Computed values

formula & space group & system & method & remark & result \\
\hline
a-InGaZnO4 (cooling rate 3 K/ps) & - & O atom (bonded to 1 In, 1 Ga and 1 Zn; 2.12 Å from the defect) at an O vacancy (charge +2; the missing O was bonded to 1 Ga and 2 Zn; nearest metals Ga at 2.0 Å, Zn at 2.1 Å, Zn at 2.7 Å, Ga at 3.1 Å and Ga at 3.1 Å) & LAK on r²SCAN geometries & such values missed their lab check; a learned potential made the glass; the structure isn't a minimum in HSE06; includes a lasting rearrangement of the glass & electric quadrupole coupling constant C_Q of the O-17 nucleus 4.50 MHz \\
amorphous 5:1:6 indium-gallium-zinc oxide & - & O atom (neighbours In at 2.07 Å (which has 5 O), In at 2.07 Å (5 O), In at 2.12 Å (5 O); 2.74 Å from the defect) at an O vacancy (charge +2; the missing O was bonded to 1 In, 1 Ga and 1 Zn; nearest metals Zn at 2.4 Å, Ga at 2.7 Å, In at 2.8 Å, Zn at 3.2 Å and Zn at 3.3 Å) & r2SCAN & not checked against measurements; a learned potential made the glass; without the cell's charged background, about 0.2 eV higher per unit of positive charge; with the core hole its sign may differ & initial-state contribution to the O 1s binding energy shift from the average over O atoms in the defect-free film 0.00 eV; O 1s binding energy shift without final-state effects, relative to the same atom in the absence of the defect -0.67 eV \\
fcc Ir(111) with a single N adatom per supercell & - & 102 Å² surface supercell & LAK + Boltzmann transport & the same calculation in r2SCAN missed its lab check & surface diffuseness 1 − p (0 = fully specular) 0.694; resistivity size-effect coefficient per surface, Δρ × t, thick-film limit 4.11 μΩ cm nm; diffuse scattering cross section per defect 22.1 Å²; Δ(ρt) relative to the clean surface, per defect per nm² 1.31 μΩ cm nm \\
HN(CH3)2 on a tetragonal MoSi2(110) surface terminated by both Mo and Si atoms & - & - & rev-vdW-DF2 & - & ΔZPE of adsorption 0.08 eV; q_Bader(ads) 0.04 e; change in work function due to adsorption of one adsorbate per 1.25 nm² -0.70 eV; largest harmonic frequency of the adsorbed species 3328 cm-1 \\
disilicon dinitride oxide & Cmc2_1, No. 36 & defect pair of a nitrogen monovacancy and a hydrogen interstitial defect, charge -1, spin 1/2, about C1 symmetry, nucleus: N with 3 Si at 1.71 to 1.78 Å, 3.21 Å from the atom with the most spin & HSE06 & this charge is never the stable one & ¹⁴N isotropic hyperfine coupling constant 31.0 MHz; axial part b of the ¹⁴N hyperfine interaction (A∥ = a_iso + 2b) 2.23 MHz; CQ(¹⁴N) -2.20 MHz; quadrupole asymmetry parameter 0.36; site spin magnetisation (Voronoi-cell integration) 0.056 electrons; s-projected spin magnetization within the atom's PAW sphere 0.010 electrons \\
dihafnium silicide & I4/mcm, No. 140 & O substituting for Si in an off-center position & PBEsol + defect scattering theory & not checked against measurements & Δρ0,avg/c in the dilute limit 46.8 μΩ cm per at.% \\
a Si dangling bond (backed by three C) near the interface of SiO2 on 4H-SiC(1-100) & - & 0.3 Å into the 4H-SiC from interface 2, total charge 0, reaction: Si• + H2 → Si-H + H & r²SCAN+rVV10 & one path at one site in one model; the end was held apart, and is no minimum; a doubtful saddle; no saddle lies above both ends; the same calculation in HSE06 missed its lab check & reverse activation energy 0.00 eV \\
pristine TiN(100) & - & reaction [C4H9S]* + HfCl4 → Cl* + [C4H9S]HfCl3 at a full inhibitor layer of butanethiol (bound by BuSH → C4H9S* + ½ H2; 5.6 per nm²), cell footprint 1.78 nm² & optB88-vdW//r²SCAN+rVV10 & not checked against measurements; other bonds change too; the reference layer relaxed to a lower form & ΔE, separated reactants → separated products 1.96 eV \\